HSE06+SOC run on Ge/Ge0.53125Si0.46875 on Si0.1875Ge0.8125(001) finished: conduction band lineup (Ge0.53125Si0.46875 measured from Ge) = -0.274 eV, valence band lineup (Ge measured from Ge0.53125Si0.46875) = 0.364 eV, theoretical bandgap of Ge = 0.710 eV, theoretical bandgap of Ge0.53125Si0.46875 = 0.800 eV
HSE06+SOC run on MgTe/CdTe on MgTe(110) finished: conduction band lineup (CdTe measured from MgTe) = -0.971 eV, valence band lineup (MgTe measured from CdTe) = -0.775 eV, theoretical bandgap of MgTe = 3.01 eV, theoretical bandgap of CdTe = 1.26 eV
HSE06+SOC run on Al0.9375Ga0.0625P/GaP on GaP(001) finished: conduction band lineup (GaP measured from Al0.9375Ga0.0625P) = 0.572 eV, valence band lineup (Al0.9375Ga0.0625P measured from GaP) = -0.557 eV, theoretical bandgap of Al0.9375Ga0.0625P = 2.20 eV, theoretical bandgap of GaP = 2.22 eV
HSE06+SOC run on InP/Ga0.375Al0.625As on In0.79Ga0.21P(001) finished: conduction band lineup (Ga0.375Al0.625As measured from InP) = 0.487 eV, valence band lineup (InP measured from Ga0.375Al0.625As) = -0.147 eV, theoretical bandgap of InP = 1.41 eV, theoretical bandgap of Ga0.375Al0.625As = 1.75 eV